monoclinic hafnium(IV) oxide in P2₁/c, Ca-N pair (Ca_Hf–N_O), charge +2, spin 1/2, on the O site with 3 Hf at a mean 2.08 Å, about C1 symmetry, nucleus: Hf with 6 O at 2.01 to 2.24 Å, 3.14 Å from the atom with the most spin | HSE06 hybrid DFT (remark: the isotropic part lacks core polarization) | smallest-magnitude principal value of the ¹⁷⁷Hf hyperfine tensor 18.5 MHz | ¹⁷⁷Hf HFC principal value Aii (second largest in magnitude) 18.9 MHz | ¹⁷⁷Hf HFC principal value Aii (greatest in magnitude) 26.2 MHz